DFT results

1. Al2In4N3P3 (space group Cm): DFT-r2SCAN DOS near EF (about ±0.4 eV) 0.085 states/eV per atom
2. ZrMoS4 (space group R3m), Hf substituting for Zr, 1 in 4: GFN1-xTB (tight binding) DOS near EF (about ±0.4 eV) 0.208 states/eV per atom